Simulation summary

Crystal & Space group & System & Method & Remark & Result \\
\hline
Langmuir–Hinshelwood step cyclo[C(C)CHCHC(CC)CHCH](a) + O(a) → cyclo[C(C)CCHC(CC)CHCH](a) + OH(a) over Ru(0001) & - & - & rev-vdW-DF2 & not checked against measurements & reaction energy (each species adsorbed separately) 1.12 eV \\
gas-phase dissociative electron attachment e⁻ + RuCpMe → RuMe + Cp⁻ & - & - & r²SCAN-D4//ωB97X-D3(BJ) & not checked against measurements & thermochemical threshold energy at 0 K 2.10 eV \\
Ag & Fm$\bar{3}$m, cubic & step edge parallel to [001] between (110) terraces, unreconstructed, monatomic step, from vicinal (650), terrace width 15.8 Å & LDA on rescaled PBEsol geometries & the same calculation in r2SCAN+rVV10 missed its lab check; not converged with the slab's thickness or the k-mesh & step formation energy per period 125 meV; step formation energy per length 31.2 meV/Å \\
disordered RuO2 layer on Ru(0001), with 3.8 OH per nm² (a model of ruthenium's native oxide) & - & tetrakis(dimethylamido)hafnium adsorbed on a full inhibitor layer of (dimethylamino)trimethylsilane (bound by SiMe3(NMe2) + H* → SiC3H9* + C2H7N; 2.5 per nm²), 1.57 nm² cell, gas at 10 Pa & transition-state theory on r²SCAN+rVV10 & not checked against measurements; one patch of a glass that a learned potential made; with estimated vibrations & log10 of the equilibrium fractional coverage by the intact molecule, ignoring reactions (250 °C) -9.2 \\
amorphous In-Ga-Zn oxide (In:Ga:Zn = 2:1:2) & - & O atom (neighbours Zn at 1.91 Å (which has 4 O), Zn at 1.99 Å (3 O), In at 2.10 Å (6 O), Zn at 2.13 Å (5 O); 2.97 Å from the defect) at interstitial H (charge -1; as H on metal; nearest metals Zn at 1.6 Å, Zn at 1.7 Å, Ga at 2.8 Å, Zn at 3.3 Å and Ga at 3.3 Å) & HSE06 ΔSCF on r²SCAN geometries & not checked against measurements; a learned potential made the glass; usually not the lowest form at this charge; without the cell's charged background, about 0.2 eV higher per unit of positive charge & core-level O 1s binding-energy shift (relative to its element's mean in the defect-free film) 0.09 eV \\
NiCp adsorbed on Al/Ni-terminated NiAl(110) & - & - & r²SCAN+rVV10//rev-vdW-DF2 & the same calculation in rev-vdW-DF2 missed its lab check & formation energy (against Ni(s), CH4(g) and H2(g)) 5.62 eV \\
an isolated pair of neutral Tc and Sb atoms & - & lowest electronic state found, relative to the separate atoms & scalar-relativistic ωB97M-V & not checked against measurements & interaction energy (1.4 Å apart) 47.68 eV; interaction energy (1.5 Å apart) 31.18 eV; interaction energy (1.6 Å apart) 19.59 eV; interaction energy (1.8 Å apart) 6.511 eV; interaction energy (2 Å apart) 0.886 eV; interaction energy (2.2 Å apart) -1.204 eV \\
intermediate in the gas-phase formation of InH(CH$_{3}$)$_{2}$ and AlH$_{2}$(CH$_{3}$) from In(CH$_{3}$)$_{3}$ and AlH$_{3}$ via ligand exchange & - & in the singlet state, with the new bonds and those yet to be cleaved & ωB97X-D3(BJ) & - & entropy at 298 K and 1 bar relative to the separated reactants -159.4 J/(mol K); In-Al distance (additional bond between the two reactants) 2.76 Å; In-Al Mayer bond order (additional bond between the two reactants) 0.22; total Hirshfeld charge on the first reactant's atoms 0.16 e \\
gas-phase reaction Ru(C2H5)Cp(CO) + Si(OOH)(OSiH3)3 → RuH(OOSi(OSiH3)3)(C2H5)Cp(CO) & - & second reactant: a molecular model of a hydroperoxide; surface modeled: silica & ωB97X-D3(BJ) & - & activation entropy at 298 K and 1 bar (from separated reactants, singlet path) -209.1 J/(mol K); zero-point contribution to the activation enthalpy (from separated reactants, singlet path) -4.0 kJ/mol \\
monoclinic HfO$_{2}$ & P2$_{1}$/c, monoclinic & complex of a magnesium dopant on a hafnium site and a tin dopant on a hafnium site, charge 0, atom: Sn with 6 O at 2.02 to 2.22 Å, part of the defect & r2SCAN & - & Bader charge of Sn (ground state) 2.51 e \\
zinc-blende SiGe & F-43m & Ni on Si's site, an ordered alloy, net spin 1 μB at charge +1 and 2 μB at charge 0 & r2SCAN & the same atoms are lower as another defect; the spin is unsure; the carrier changes its orbital on the way; from an extrapolated curve; such barriers missed their lab check, and real ones can be far lower & classical capture barrier from the configuration-coordinate curves (hole capture at charge 0) 0.01 eV \\
aqueous cleavage of the Si-H bond of SiH-H on an edge of a ten-atom cage cut from silicon and capped with H, as on a (100) face (a cluster model of silicon) by F⁻ & - & extra explicit waters: 3, etchant: 1 M, mechanism: associative & ωB97M-V/C-PCM//B3LYP-D4 & this method missed its lab check & Gibbs energy of the reactant complex relative to the separated reactants (25 °C) 40.1 kJ/mol; Gibbs energy of the first transition state relative to the separated reactants (Si-F forms, 25 °C) 53.6 kJ/mol; Gibbs energy of the intermediate relative to the separated reactants (adduct, 25 °C) 43.0 kJ/mol; Gibbs energy of the second transition state relative to the separated reactants (Si-H breaks and H transfer, 25 °C) 118.8 kJ/mol; Gibbs energy of the product complex relative to the separated reactants (25 °C) -20.2 kJ/mol \\
formation of a rearranged MoHF$_{4}$⁺ ion via e⁻ + MoHF$_{5}$ → MoHF$_{4}$⁺ + F + 2e⁻ in the gas phase & - & - & B2GP-PLYP-D3(BJ)//ωB97X-D3(BJ) & not checked against measurements; lacks the spin-orbit correction & thermochemical threshold energy at 0 K 12.76 eV \\
CH3C(O)CHO adsorbed on Cu(111) & - & - & rev-vdW-DF2 & this method missed its lab check on binding energies & harmonic free energy of adsorption at 10 Pa (200 °C) 0.31 eV; harmonic free energy of adsorption at 10 Pa (300 °C) 0.60 eV; harmonic free energy of adsorption at 10 Pa (400 °C) 0.89 eV \\
WOBr$_{2}$_ads on tungsten (110) & - & - & detailed balance with unit sticking on r²SCAN+rVV10//rev-vdW-DF2 & the same calculation in rev-vdW-DF2 missed its lab check on binding energies; some starts fell apart, so it may be short-lived & log10 of the desorption rate constant in s⁻¹ (200 °C) -40.4; log10 of the desorption rate constant in s⁻¹ (300 °C) -30.1; log10 of the desorption rate constant in s⁻¹ (400 °C) -22.9 \\
CsCl-type LuRh & - & r2SCAN-relaxed structure & r2SCAN & - & mean Fermi velocity 7.55 ×10⁵ m/s \\